First-principles data

Calculations on Y2Rh3Pt [R-3m] with r2SCAN meta-GGA yield a modulus of elasticity in shear of 68.3 GPa, a Young's modulus of 181 GPa, a ν of 0.32, a calculated density of 10.6 g/cm³, an inverse volume compressibility of 171 GPa and an A^U of 0.29.